According to r²SCAN, Cr<sub>2</sub>Li<sub>14</sub>N<sub>8</sub>H (P-3) has a ΔE<sub>f</sub> of -0.74 eV atom⁻¹.

According to r2SCAN + SOC, C<sub>22</sub>H<sub>13</sub>IO<sub>2</sub> (P-1) has a spin splitting ΔE<sub>VB</sub> of 0.00 meV, an α (VB spin splitting) of 0.00 eV Å, a spin-splitting energy ΔE (CB) of 0.00 meV and a spin-splitting parameter α of the conduction band of 0.00 eV Å.

According to r²SCAN, AlGa<sub>6</sub>Ag<sub>2</sub> (P-6m2) has an imaginary part of the interband dielectric function at 0.5 eV of 154, an imaginary part of the interband dielectric function at 0.75 eV of 160, an imaginary part of the interband dielectric function at 1 eV of 90, an imaginary part of the interband dielectric function at 1.25 eV of 54, an imaginary part of the interband dielectric function at 1.5 eV of 32 and an imaginary part of the interband dielectric function at 2 eV of 17.

At the r2SCAN+U shifted to the HSE06 gap level, UPbTlCl<sub>6</sub> (P-31c) shows a direct optical absorption onset E<sub>onset</sub> at 1 μm⁻¹ of 2.91 eV, a calculated E<sub>onset</sub> − E<sub>g</sub> of 0.12 eV, a direct optical absorption onset E<sub>onset</sub> at 10 μm⁻¹ of 3.46 eV, a direct contribution to the absorption coefficient at 589 nm of 0.00 per μm and a photovoltaic efficiency limit of a 0.5 μm film from direct optical transitions of 5.4 %.

At the r2SCAN+rVV10 level, Tl2USb2S6 (P-1) shows an EFG V<sub>zz</sub> (Tl) of -4.10 ×10²¹ V/m², a Tl-site field-gradient asymmetry parameter of 0.89, an EFG V<sub>zz</sub> (Sb) of -18.3 ×10²¹ V/m², a Sb-site field-gradient asymmetry parameter of 0.17, an absolute value of eQV_zz/h at the antimony nucleus of 240 MHz and a highest ν<sub>NQR</sub>(Sb) of 71.5 MHz.

At the HSE level, NpCrSc<sub>2</sub>O<sub>8</sub> (Cmmm) shows a calculated minimum direct band gap of 2.48 eV.

According to r2SCAN+rVV10, NaCmPo<sub>2</sub> (R-3m) has a calculated band gap of 1.40 eV.

At the r²SCAN level, OsAc<sub>2</sub>NaO<sub>6</sub> (P2<sub>1</sub>/c) shows an electron effective mass of 3.90 m_0.

At the r2SCAN+U+rVV10 level, CoOHCl (P6<sub>3</sub>mc) shows a magnetic moment per atom of 0.00 μB/atom.

According to r²SCAN, Mn<sub>8</sub>Mo<sub>3</sub>Hf (P3m1) has an elastic constant C<sub>11</sub> of 254 GPa, an elastic constant C<sub>12</sub> of 32.8 GPa, an elastic constant C<sub>13</sub> of 57.2 GPa, an elastic constant C<sub>33</sub> of 275 GPa, an elastic constant C<sub>44</sub> of 89.5 GPa and an elastic constant C<sub>14</sub> of 2.2 GPa.

At the r2SCAN+rVV10 level, Ag<sub>3</sub>Sb<sub>2</sub>F<sub>18</sub> (P2<sub>1</sub>/c) shows a calculated band gap of 0.92 eV.

According to r²SCAN, TiAc<sub>2</sub>P<sub>2</sub>N<sub>6</sub> (R-3m) has a distance to the convex hull of 25 meV/atom, a cohesive energy of the solid of 5.66 eV atom⁻¹, a density ρ of 7.43 g cm⁻³ and a ΔE<sub>f</sub> with SOC of -1.365 eV atom⁻¹.

At the r²SCAN level, La2Ni2SbAs (P-6m2) shows a B<sub>0</sub> of 94 GPa.

According to r2SCAN + SOC, ZnSrTl<sub>2</sub>F<sub>6</sub> (C2/m) has a spin splitting ΔE<sub>VB</sub> of 0.00 meV, an α (VB spin splitting) of 0.00 eV Å, a spin-splitting energy ΔE (CB) of 0.00 meV and a spin-splitting parameter α of the conduction band of 0.00 eV Å.

According to r2SCAN+U, WCaSbO<sub>6</sub> (C2/c) has a Bader volume averaged over Ca sites of 12.6 Å^3, a Bader volume averaged over W sites of 9.9 Å^3, a Bader volume averaged over Sb sites of 9.1 Å^3 and a Bader volume averaged over O sites of 14.8 Å^3.

At the HSE level, OsSr<sub>2</sub>CsO<sub>5</sub> (Immm) shows a calculated minimum direct band gap of 2.66 eV.

At the r2SCAN+rVV10 level, Co<sub>2</sub>TeSeBr<sub>2</sub> (Pmm2) shows a magnetic moment per atom of 0.00 μB/atom.

At the r²SCAN level, AlCo<sub>2</sub>Er<sub>2</sub> (Immm) (remark: 4f levels left out) shows a calculated band gap of 0.00 eV.

At the r²SCAN level, GaZrY (P4/nmm) shows an average partial charge on yttrium by Bader partitioning of 1.54 e, an average partial charge on zirconium by Bader partitioning of 0.50 e and an average partial charge on gallium by Bader partitioning of -2.04 e.

At the r²SCAN level, AlCo<sub>4</sub>Y (P-6m2) shows an imaginary part of the interband dielectric function at 3 eV of 9.8 and an imaginary part of the interband dielectric function at 5 eV of 7.4.

At the r2SCAN+rVV10 shifted to the HSE06 gap level, TaAgS<sub>3</sub> (P2<sub>1</sub>/m) shows a static refractive index n(0) of 3.55, an ε<sub>∞</sub> of 12.6, an optical constant n at 589 nm of 3.38, a long-wavelength birefringence of 0.575, a birefringence at 589 nm of 0.210 and a direct optical absorption onset E<sub>onset</sub> at 1 μm⁻¹ of 0.82 eV.

At the r²SCAN level, Pt<sub>2</sub>MoTi<sub>5</sub> (I4/mmm) shows an average partial charge on titanium by Bader partitioning of 1.08 e, an average partial charge on molybdenum by Bader partitioning of -1.82 e and an average partial charge on platinum by Bader partitioning of -1.79 e.

According to r²SCAN, PdTlCs<sub>2</sub>F<sub>6</sub> (Fm-3m) has a Pd atomic magnetic moment μ(Pd) of 0.68 Bohr magnetons.

According to r2SCAN+rVV10, K2Cu2HgCl6 (C2/m) has a number of electrons in occupied 3p states per K atom of 6.0, a band center ε_3p − E<sub>VBM</sub> of occupied K states of -13.47 eV, a number of electrons in occupied 3d states per Cu atom of 9.8, a band center ε_3d − E<sub>VBM</sub> of occupied Cu states of -1.10 eV, a number of electrons in occupied 5d states per Hg atom of 10 and a band center ε_5d − E<sub>VBM</sub> of occupied Hg states of -6.84 eV.

At the r²SCAN level, HfZnN<sub>2</sub> (R-3m) shows a V/N of 13.8 A^3/atom.

At the r2SCAN+U level, MnMgO<sub>2</sub> (R-3m) shows a max. atomic-sphere spin moment m<sub>s</sub> of 4.24 Bohr magnetons.

According to r²SCAN, β-lead(II) orthovanadate has an average partial charge on lead by Bader partitioning of 1.49 e, an average partial charge on vanadium by Bader partitioning of 2.23 e and an average partial charge on oxygen by Bader partitioning of -1.12 e.

According to r2SCAN+rVV10, BiGa<sub>2</sub>As (I-42d) has a centre of gravity of the occupied Bi 6p states with respect to the Fermi energy of -2.72 eV, a number of electrons in occupied 4s states per As atom of 1.5, a centre of gravity of the occupied As 4s states with respect to the Fermi energy of -11.45 eV, a number of electrons in occupied 4p states per As atom of 3.6 and a centre of gravity of the occupied As 4p states with respect to the Fermi energy of -3.61 eV.

At the r2SCAN+rVV10 level, Cs<sub>2</sub>CN<sub>2</sub> (Immm) shows an electron effective mass m<sub>e</sub>* along the a direction of 0.48 m_0, a m<sub>e</sub>*[010] of 0.66 m_0 and an effective electron mass in the c direction of 0.69 m_0.

According to r²SCAN, In<sub>3</sub>RuY<sub>2</sub> (P6<sub>3</sub>/mmc) has a reflectance (λ = 450 nm) of 48 %, a reflectance (λ = 550 nm) of 50 %, a reflectance (λ = 633 nm) of 50 % and a reflectance (λ = 650 nm) of 51 %.

At the r²SCAN level, Ga<sub>2</sub>Cu<sub>2</sub>MgSr (P-3m1) shows a number of electrons in occupied 3d states per Cu atom of 9.7, a centre of gravity of the occupied Cu 3d states with respect to the Fermi energy of -3.34 eV, a number of electrons in occupied 4s states per Ga atom of 1.5, a centre of gravity of the occupied Ga 4s states with respect to the Fermi energy of -6.34 eV, a number of electrons in occupied 4p states per Ga atom of 3.1 and a centre of gravity of the occupied Ga 4p states with respect to the Fermi energy of -2.40 eV.

According to r2SCAN+rVV10, Na<sub>3</sub>K<sub>2</sub>CsI<sub>6</sub> (C2/m) has a calculated minimum direct band gap with spin-orbit coupling of 4.00 eV.